[PBEsol + Boltzmann transport with a constant mean free path] CaP2Rh2 (I4/mmm), crystal structure from r2SCAN (remark: not checked against measurements): three-axis-averaged transverse orbital Δρ/ρ(0) at Bℓ = 100 T nm (ℓ the mean free path) = 1.9 %, three-axis-averaged transverse orbital Δρ/ρ(0) at Bℓ = 1000 T nm (ℓ the mean free path) = 63 %, orbital Δρ/ρ (B ∥ I, three-axis average, Bℓ = 100 T nm) = 0.91 %, orbital Δρ/ρ (B ∥ I, three-axis average, Bℓ = 1000 T nm) = 17 %
[r2SCAN + Boltzmann transport with a constant mean free path] Al3Cu2 (P-3m1), crystal structure from r2SCAN (remark: not checked against measurements): three-axis-averaged transverse orbital Δρ/ρ(0) at Bℓ = 100 T nm (ℓ the mean free path) = 0.92 %, three-axis-averaged transverse orbital Δρ/ρ(0) at Bℓ = 1000 T nm (ℓ the mean free path) = 27 %, orbital Δρ/ρ (B ∥ I, three-axis average, Bℓ = 100 T nm) = 0.49 %, orbital Δρ/ρ (B ∥ I, three-axis average, Bℓ = 1000 T nm) = 16 %
[HSE06 + Boltzmann transport with a constant mean free path] Al3Pd5 (Pbam), r2SCAN cell and atomic positions, with b > a > c (remark: not checked against measurements): three-axis-averaged transverse orbital Δρ/ρ(0) at Bℓ = 100 T nm (ℓ the mean free path) = 2.4 %, three-axis-averaged transverse orbital Δρ/ρ(0) at Bℓ = 1000 T nm (ℓ the mean free path) = 51 %, orbital Δρ/ρ (B ∥ I, three-axis average, Bℓ = 100 T nm) = 1.6 %, orbital Δρ/ρ (B ∥ I, three-axis average, Bℓ = 1000 T nm) = 23 %
[HSE06 + Boltzmann transport with a constant mean free path] NiAs-type PbPt, crystal structure from r2SCAN (remark: not checked against measurements): three-axis-averaged transverse orbital Δρ/ρ(0) at Bℓ = 100 T nm (ℓ the mean free path) = 0.64 %, three-axis-averaged transverse orbital Δρ/ρ(0) at Bℓ = 1000 T nm (ℓ the mean free path) = 22 %, orbital Δρ/ρ (B ∥ I, three-axis average, Bℓ = 100 T nm) = 0.45 %, orbital Δρ/ρ (B ∥ I, three-axis average, Bℓ = 1000 T nm) = 14 %
[r2SCAN+SOC + Boltzmann transport with a constant mean free path] Ca2In (Pnma), r²SCAN geometry, b < a < c setting (remark: not checked against measurements): three-axis-averaged transverse orbital Δρ/ρ(0) at Bℓ = 100 T nm (ℓ the mean free path) = 4.1 %, three-axis-averaged transverse orbital Δρ/ρ(0) at Bℓ = 1000 T nm (ℓ the mean free path) = 110 %, orbital Δρ/ρ (B ∥ I, three-axis average, Bℓ = 100 T nm) = 1.2 %, orbital Δρ/ρ (B ∥ I, three-axis average, Bℓ = 1000 T nm) = 17 %
[r2SCAN+SOC + Boltzmann transport with a constant mean free path] D022 HfGa3 (I4/mmm), r2SCAN structure (remark: not checked against measurements): three-axis-averaged transverse orbital Δρ/ρ(0) at Bℓ = 100 T nm (ℓ the mean free path) = 0.58 %, three-axis-averaged transverse orbital Δρ/ρ(0) at Bℓ = 1000 T nm (ℓ the mean free path) = 25 %, orbital Δρ/ρ (B ∥ I, three-axis average, Bℓ = 100 T nm) = 0.25 %, orbital Δρ/ρ (B ∥ I, three-axis average, Bℓ = 1000 T nm) = 9.6 %
[LAK + Boltzmann transport with a constant mean free path] HfNi2Sb (P6_3/mmc), crystal structure from r2SCAN (remark: not checked against measurements): three-axis-averaged transverse orbital Δρ/ρ(0) at Bℓ = 100 T nm (ℓ the mean free path) = 1.4 %, three-axis-averaged transverse orbital Δρ/ρ(0) at Bℓ = 1000 T nm (ℓ the mean free path) = 33 %, orbital Δρ/ρ (B ∥ I, three-axis average, Bℓ = 100 T nm) = 0.39 %, orbital Δρ/ρ (B ∥ I, three-axis average, Bℓ = 1000 T nm) = 10 %
[LAK + Boltzmann transport with a constant mean free path] GeHfRh (Pnma), r²SCAN geometry, b < a < c setting (remark: not checked against measurements): three-axis-averaged transverse orbital Δρ/ρ(0) at Bℓ = 100 T nm (ℓ the mean free path) = 1.2 %, three-axis-averaged transverse orbital Δρ/ρ(0) at Bℓ = 1000 T nm (ℓ the mean free path) = 30 %, orbital Δρ/ρ (B ∥ I, three-axis average, Bℓ = 100 T nm) = 0.52 %, orbital Δρ/ρ (B ∥ I, three-axis average, Bℓ = 1000 T nm) = 14 %
[r2SCAN+SOC + Boltzmann transport with a constant mean free path] Ge5Ti6 (Ibam), r2SCAN cell and atomic positions, with b > a > c (remark: not checked against measurements): three-axis-averaged transverse orbital Δρ/ρ(0) at Bℓ = 100 T nm (ℓ the mean free path) = 4.6 %, three-axis-averaged transverse orbital Δρ/ρ(0) at Bℓ = 1000 T nm (ℓ the mean free path) = 96 %, orbital Δρ/ρ (B ∥ I, three-axis average, Bℓ = 100 T nm) = 2.0 %, orbital Δρ/ρ (B ∥ I, three-axis average, Bℓ = 1000 T nm) = 30 %
[PBEsol + Boltzmann transport with a constant mean free path] YHg (Pm-3m), r2SCAN structure (remark: not checked against measurements): three-axis-averaged transverse orbital Δρ/ρ(0) at Bℓ = 100 T nm (ℓ the mean free path) = 1.1 %, three-axis-averaged transverse orbital Δρ/ρ(0) at Bℓ = 1000 T nm (ℓ the mean free path) = 26 %, orbital Δρ/ρ (B ∥ I, three-axis average, Bℓ = 100 T nm) = 0.24 %, orbital Δρ/ρ (B ∥ I, three-axis average, Bℓ = 1000 T nm) = 5.7 %
[LAK + Boltzmann transport with a constant mean free path] Li3In2 (R-3m), r2SCAN structure (remark: not checked against measurements): three-axis-averaged transverse orbital Δρ/ρ(0) at Bℓ = 100 T nm (ℓ the mean free path) = 0.82 %, three-axis-averaged transverse orbital Δρ/ρ(0) at Bℓ = 1000 T nm (ℓ the mean free path) = 21 %, orbital Δρ/ρ (B ∥ I, three-axis average, Bℓ = 100 T nm) = 0.39 %, orbital Δρ/ρ (B ∥ I, three-axis average, Bℓ = 1000 T nm) = 16 %
[HSE06 + Boltzmann transport with a constant mean free path] C5Cl2La4 (C2/m), crystal structure from r²SCAN, cell edges b, c, a in order of increasing length (remark: not checked against measurements): three-axis-averaged transverse orbital Δρ/ρ(0) at Bℓ = 100 T nm (ℓ the mean free path) = 5.8 %, three-axis-averaged transverse orbital Δρ/ρ(0) at Bℓ = 1000 T nm (ℓ the mean free path) = 98 %, orbital Δρ/ρ (B ∥ I, three-axis average, Bℓ = 100 T nm) = 2.9 %, orbital Δρ/ρ (B ∥ I, three-axis average, Bℓ = 1000 T nm) = 38 %